Simulation summary

According to r²SCAN+rVV10, a wurtzite AlN(0001) thin-film capacitor with its top and bottom V(110) electrodes shorted together (8 cation planes thick, bcc V strained to fit the film, abrupt single-domain model, at the interface that the polarization points away from) (remark: not checked against measurements) has a number of contacts from film N to electrode V, normalized by interface area of 24.0 per nm², a closest N(film)···V(electrode) contact of 1.97 Å, an average N–V contact length (N in the film, V in the electrode) of 2.26 Å, a number of contacts from film Al to electrode V, normalized by interface area of 31.5 per nm², a closest Al(film)···V(electrode) contact of 2.63 Å and an average Al–V contact length (Al in the film, V in the electrode) of 2.94 Å.